Compound & System & Functional & Remark & Result \\
\hline
bare tungsten(110) & MoCl5 adsorbed on a full inhibitor layer of 1-hexyne (bound by BuCCH → C6H9* + ½ H2; 5.4 per nm²), 1.48 nm² supercell & transition-state theory on optB88-vdW//r2SCAN+rVV10 & not checked against measurements; the adsorbed precursor is ionized, so this holds only at about one per cell; with estimated vibrations & activation energy of non-dissociative desorption at 400 °C (Arrhenius) 1.07 eV; common logarithm of k_des in s⁻¹ for the molecularly adsorbed species leaving intact at 250 °C 6.5; common logarithm of k_des in s⁻¹ for the molecularly adsorbed species leaving intact at 400 °C 8.9; common logarithm of k_des in s⁻¹ for the molecularly adsorbed species leaving intact at 550 °C 10.3 \\
interstitial C at the coincidence interface of Al3Sc(111) with two sheets of graphene & 0.87 nm² per solute atom, 3:16 coincidence of surface unit cells, 30° in-plane rotation, strain in graphene of 1.8% and 1.8% & rev-vdW-DF2 & the same calculation in r2SCAN missed its lab check; an idealized interface, with no sites tried inside the graphene & Rice-Wang strengthening potency per solute atom for solute remaining on graphene after fracture (negative for an embrittler) 5.87 eV \\
extra Sb atom in porous organosilicate glass (SiCOH) with two methyl groups to three Si & charge state q = 0, arithmetic mean over cells & HSE06 on r2SCAN geometries & not checked against measurements; the glass is a bond-switching model; charge or spin leaves the guest in some cells; a saddle is unconfirmed & energy barrier to migrate 10 Å from the most stable site 2.32 eV \\
the reaction CH3C(CH2)CH3* → CH3C(CH)CH3* + H* on Ru(10-11) & - & RPBE//rev-vdW-DF2 & not checked against measurements & ΔE of reaction with adsorbates at infinite separation -0.34 eV \\